Computed values

crystal & symmetry & case & theory & result \\
\hline
NaCs$_{2}$P$_{3}$O$_{9}$ & R3 & - & DD-r2SCANH with spin-orbit coupling & calculated band-gap energy 9.55 eV \\
SnAs$_{2}$ & Pbam & temperature: 300 & Boltzmann equation in r2SCAN+rVV10 & BTE-calculated mean phonon thermal conductivity κ$_{ph}$ at 300 K using the r²SCAN functional 6.83 W/m-K; lattice thermal conductivity along the least conductive direction at 300 K (BTE, r2SCAN) 1.21 W/m-K; κ$_{L}$,max/κ$_{L}$,min at 300 K (r2SCAN, BTE) 13.78; average phonon broadening relative to mode frequency at 300 K from the BTE with the r2SCAN functional 0.56 %; relative coherence contribution to the lattice thermal conductivity at 300 K (BTE, r2SCAN) 1.08 % \\